DFT results

crystal, symmetry, case, functional, remark, ε_s, experiment
KLiMg3O4 (potassium lithium magnesium oxide), Cm, -, PBEsol, -, 9, -
InYGe2O7, C2, -, r2SCAN, -, 10, -
KNbO3 (potassium niobium oxide), R-3, -, r2SCAN, -, 12, "KNbO3 (perovskite, Amm2): static permittivity 700 (298 K)"
CsYS2, R-3m, -, r2SCAN, -, 12, -
Rb2LuGaCl6 (rubidium lutetium gallium chloride), R-3, -, PBEsol, -, 14, -
Rb2NaGaI4, P2/m, at 1 GPa, r2SCAN, -, 9, -
Li2ClBr, P-4m2, at 1 GPa, PBEsol, -, 5, -
CdZn3Se4 (cadmium zinc selenide), Pm, -, r2SCAN, -, 10, -
NaAgF6, R-3, +1% uniaxial strain along [1-100], PBEsol, -, 5, -
Ba3Al4O9 (barium aluminum oxide), R-3m, -, r2SCAN, -, 17, -
CsAlTe2 (cesium aluminum telluride), C2/c, -, r²SCAN+D3(BJ), -, 8, -
Hf2ZrTiO8 (hafnium zirconium titanium oxide), Cmm2, under biaxial strain of +2.4% in the (001) plane, PBEsol, -, 143, -
NaNbTe2 (sodium niobium telluride), P-6m2, -, PBEsol, doubtful, 18, -
Rb2ICl, Amm2, -, PBEsol, -, 6, -
BaSiN2, I-42d, +1.6% biaxial strain in the (110) plane, r2SCAN, -, 27, -
LuLi2O6I, R-3, P = 8 GPa, PBEsol, -, 13, -
ScGaAl2N4 (scandium gallium aluminum nitride), P2/m, -, PBEsol, -, 34, -
Rb3KS2, P-4m2, -, r2SCAN, -, 6, -
CaPdF6 (calcium palladium fluoride), Fm-3m, lattice fixed to that of SrPdF6, r2SCAN, -, 7, -
SrS3 (strontium sulfide), Pc, -, r2SCAN, -, 9, -
Cs3H2F, Fmmm, -, r2SCAN, -, 9, -
Zn2Li2AsP, Cm, uniaxially strained by -1.2% along [100], r2SCAN, -, 20, -
Sc2Ti2O7 (scandium titanium oxide), C2/m, -, r2SCAN, -, 15, -
CsK2AgO2, I4/mmm, -, PBEsol, -, 13, -